Calculated properties

1. LiAgClBr [P4/mmm, No. 123]: PBE (remark: without LO-TO splitting) highest phonon wavenumber at q = 0 (without LO–TO splitting) 151 cm-1
2. ordered MgHf0.5Ti0.5O3 [P4/mmm, No. 123]: MACE-MPA-0 (machine-learned potential) (remark: without LO-TO splitting) highest phonon wavenumber at q = 0 (without LO–TO splitting) 848 cm-1
3. ScB2 [P6/mmm, No. 191], on the lattice of YB2: CHGNet 0.3.0 (machine-learned potential) (remark: without LO-TO splitting) highest phonon wavenumber at q = 0 (without LO–TO splitting) 368 cm-1
4. SnSSe [C2/m]: PBE+D3(BJ) (remark: without LO-TO splitting) highest phonon wavenumber at q = 0 (without LO–TO splitting) 301 cm-1
5. D019 Ti3Ga [P63/mmc, No. 194]: SevenNet-l3i5 (machine-learned potential) (remark: without LO-TO splitting) highest phonon wavenumber at q = 0 (without LO–TO splitting) 254 cm-1
6. WS2, sheet, +1.5% biaxial strain in its plane: r²SCAN (remark: without LO-TO splitting) highest phonon wavenumber at q = 0 (without LO–TO splitting) 428 cm-1
7. sinoite (Si2N2O), -3% biaxial strain in the (001) plane: PBEsol (remark: without LO-TO splitting) highest phonon wavenumber at q = 0 (without LO–TO splitting) 1077 cm-1
8. NaZnP [P63mc, No. 186]: BLYP (remark: without LO-TO splitting) highest phonon wavenumber at q = 0 (without LO–TO splitting) 296 cm-1